DFT results

Sc₈Ru₂Al (Imm2, orthorhombic) by r2SCAN → elastic constant (C44) 8.8 GPa